{"compound": "orthorhombic CdSr3Ba2O6", "space_group": "Pmm2", "method": "PBEsol", "mean bond length at the Ba site for 6-fold coordination [Å]": 2.664}